First-principles data

Task: estimate the r2SCAN+rVV10 result for tetragonal NaCuTe2 (P4/nmm, tetragonal).
Answer: magnetization M 0.0 Bohr magnetons per atom

Task: estimate the PBEsol result for orthorhombic K2Se5 (Cmcm, orthorhombic) (compare: mixture).
Answer: PBEsol equilibrium volume 27.62 A^3/atom and formation energy calculated with the PBEsol functional -0.594 eV/atom

Q: What does r2SCAN+rVV10 with independent particles and HSE06's gap, at long wavelengths give for orthorhombic Na3VOS3 (Cmc21, orthorhombic) (gap: HSE06, wavelength: 589, thickness: 500)?
A: The n(0) (IPA) is 2.15 and the Δn(ω→0) in the IPA is 0.280.

Task: estimate the a learned potential, Reuss's bound at 300 K, on a structure that the potential relaxed and DFT didn't result for orthorhombic HoPd2Ge (Pnma, orthorhombic).
Answer: K_R (300 K, MLIP) 126.3 GPa

Q: What does r2SCAN give for LaMgIn (P-62m)?
A: The crystallographic density D_x is 5.37 g/cc, the formation energy ΔE_cp relative to the most competing phases is -47 meV/atom, the crystal binding energy relative to isolated atoms is 3.22 eV/atom and the N(E_F) is 0.14 per eV per atom.

Task: estimate the r2SCAN result for tetragonal ScGaAl2 (P4/mmm, tetragonal).
Answer: ΔE_f -0.5 eV/atom

Q: What does r2SCAN+rVV10 give for tetragonal CdSnSb2 (P-4m2, tetragonal)?
A: The magnetization M is 0.0 Bohr magnetons per atom.

Q: What does r2SCAN+rVV10 give for tetragonal RaOs2B2 (I4/mmm, tetragonal)?
A: The ΔE_f is -0.1 eV/atom.

Q: What does HSE06 give for orthorhombic CsLiO2 (Cmcm, orthorhombic)?
A: The calculated bandgap energy is 3.9 eV.

Task: estimate the r2SCAN result for trigonal YF3 (P-3m1, trigonal).
Answer: magnetization M 0.0 Bohr magnetons per atom

Task: estimate the r2SCAN result for cubic BaPtAs.
Answer: crystallographic density D_x 8.75 g/cc, formation energy ΔE_cp relative to the most competing phases -107 meV/atom, crystal binding energy relative to isolated atoms 4.69 eV/atom and N(E_F) 0.28 per eV per atom

Task: estimate the r2SCAN result for Mg2Ga (I41/amd).
Answer: fraction of incident solar radiation absorbed by a flat surface 17 %, −Re(ε)/Im(ε) at a wavelength of 300 nm 3.18, optical reflectivity at a wavelength of 300 nm 84 % and visible light transmittance of a film 10 nm thick 13 %

Task: estimate the r2SCAN+rVV10 result for Rb2SeI2Cl4 (I4/m).
Answer: max(⟨m_e*⟩, ⟨m_h*⟩) 1.53 m0 and electron–hole mass asymmetry (larger mean mass divided by smaller) 4.23

Task: estimate the evGW0 from PBE result for TlLaTe2 (R-3m).
Answer: minimum vertical QP gap in eigenvalue-only self-consistent GW with fixed W (evGW0) 2.83 eV

Task: estimate the r2SCAN result for rhombohedral CaNH (R3m, rhombohedral).
Answer: magnetization M 0.0 Bohr magnetons per atom

Task: estimate the r2SCAN with independent particles and HSE06's gap, where absorption reaches 1 per μm result for monoclinic AgNbMoO6 (Cm, monoclinic) (remark: by direct transitions alone, 0.16 eV above the indirect gap).
Answer: absorption onset (α = 1 μm⁻¹) 2.48 eV